DFT results

Crystal; Symmetry; System; Method; Result
HfTi4NbN6; P3m1, trigonal; -; r²SCAN+SOC; mean density of states in a window of roughly ±0.4 eV centred on EF 0.408 states/eV per atom
TiTa2Ru4Al; R-3m; (11-20) surface, 6.5 Å film; PET-MAD-S 1.6 (machine-learned potential); surface formation energy 2.62 J/m^2